DFT results

Zr4TiIn3 [I4/mmm] by DFT (PBEsol) (remark: without LO-TO splitting) → highest zone-center phonon frequency 211 cm-1
Ti2PSe2 [R-3m] by rVV10 (remark: without LO-TO splitting) → highest zone-center phonon frequency 374 cm-1